DFT results

Q: What does r2SCAN give for Ti4AlAsN2 (P-6m2)?
A: The absorptive part of the interband relative permittivity at 3 eV is 13 and the absorptive part of the interband relative permittivity at 5 eV is 9.9.

Q: What does r2SCAN give for In9Sn2Bi (P4/mmm)?
A: The absorptive part of the interband relative permittivity at 0.5 eV is 143, the absorptive part of the interband relative permittivity at 0.75 eV is 74, the absorptive part of the interband relative permittivity at 1 eV is 48, the absorptive part of the interband relative permittivity at 1.25 eV is 31, the absorptive part of the interband relative permittivity at 1.5 eV is 23 and the absorptive part of the interband relative permittivity at 2 eV is 21.

Task: estimate the r2SCAN result for Mn2Rh6B (Fm-3m).
Answer: absorptive part of the interband relative permittivity at 3 eV 17 and absorptive part of the interband relative permittivity at 5 eV 5.4

Task: estimate the r2SCAN result for Sc2SnSe (Pmmn).
Answer: absorptive part of the interband relative permittivity at 0.5 eV 29, absorptive part of the interband relative permittivity at 0.75 eV 24, absorptive part of the interband relative permittivity at 1 eV 22, absorptive part of the interband relative permittivity at 1.25 eV 20, absorptive part of the interband relative permittivity at 1.5 eV 19 and absorptive part of the interband relative permittivity at 2 eV 16

Task: estimate the r2SCAN result for ScNi4Al3 (R-3m).
Answer: absorptive part of the interband relative permittivity at 0.5 eV 40, absorptive part of the interband relative permittivity at 0.75 eV 22, absorptive part of the interband relative permittivity at 1 eV 18, absorptive part of the interband relative permittivity at 1.25 eV 16, absorptive part of the interband relative permittivity at 1.5 eV 16 and absorptive part of the interband relative permittivity at 2 eV 13

Q: What does r2SCAN give for Ce2ScB6C3 (P6/mmm)?
A: The absorptive part of the interband relative permittivity at 0.5 eV is 34, the absorptive part of the interband relative permittivity at 0.75 eV is 23, the absorptive part of the interband relative permittivity at 1 eV is 22, the absorptive part of the interband relative permittivity at 1.25 eV is 24, the absorptive part of the interband relative permittivity at 1.5 eV is 23 and the absorptive part of the interband relative permittivity at 2 eV is 18.

Task: estimate the r2SCAN result for Mg2Ag2Ga (Cmc2_1).
Answer: absorptive part of the interband relative permittivity at 0.5 eV 86, absorptive part of the interband relative permittivity at 0.75 eV 83, absorptive part of the interband relative permittivity at 1 eV 64, absorptive part of the interband relative permittivity at 1.25 eV 42, absorptive part of the interband relative permittivity at 1.5 eV 29 and absorptive part of the interband relative permittivity at 2 eV 17

Q: What does r2SCAN give for AgMnSe2 (P-3m1)?
A: The absorptive part of the interband relative permittivity at 0.5 eV is 59, the absorptive part of the interband relative permittivity at 0.75 eV is 35, the absorptive part of the interband relative permittivity at 1 eV is 11, the absorptive part of the interband relative permittivity at 1.25 eV is 7.7, the absorptive part of the interband relative permittivity at 1.5 eV is 4.7 and the absorptive part of the interband relative permittivity at 2 eV is 3.9.